Cd2Sc3AlO8 (space group R-3m) | r2SCAN | formation energy: -3.01 eV/atom